ωB97M-V//r2SCAN+rVV10 gives bis(ethylcyclopentadienyl)ruthenium adsorbed on a full inhibitor layer of benzotriazole (bound by benzotriazole + OH* → C6H4N3* + H2O; 2.1 per nm²) on amorphous SiO2 with 4.1×10¹⁴ OH/cm² (1.45 nm² cell) (remark: not checked against measurements; one patch of a glass that a learned potential made; the slab has a lower form) a molecular ΔE_ads (negative for binding) of -1.20 eV.